Simulation summary

We ran r2SCAN ΔSCF on r2SCAN+rVV10 geometries on a surface Cu atom (bonded to 9 Cu, and to Cl of the adsorbate; level with the adsorbate-free surface's top heavy atom; one of 9 alike) beside reacted AsCl3 (split into As (on Cu) and 3 × Cl (on Cu)) on bare Cu(111) slab (coverage 1.14 per nm²) (remark: its lab check passed, but had no case like this; other products may be lower) and found that its core-level Cu 2p3/2 binding energy (from the Fermi level, calibrated to one measured line) is 932.59 eV, its core-level Cu 2p3/2 binding-energy shift (relative to the substrate's own line) is -0.21 eV, its initial-state part of the Cu 2p3/2 shift (relative to the substrate's own line) is -0.35 eV and its final-state (screening) part of the Cu 2p3/2 shift (relative to the substrate's own line) is 0.14 eV.